compound & space group & method & hole mass (harmonic mean over directions) [m_e] \\
\hline
MgSn$_{5}$O$_{6}$ & Pm & PBE+D3(BJ) & 0.999 \\